Computed values

A Pb dopant on an In site in GaInZnO4 (R3m, no. 160) (ordered model, charge +1) was studied in DFT-HSE06, where its smallest eigenvalue of the on-site force-constant matrix of Pb equals 14.0 eV/Å², its on-site force constant of Pb along the intermediate principal axis equals 26.0 eV/Å² and its Pb self-force constant along the stiffest principal axis equals 26.0 eV/Å².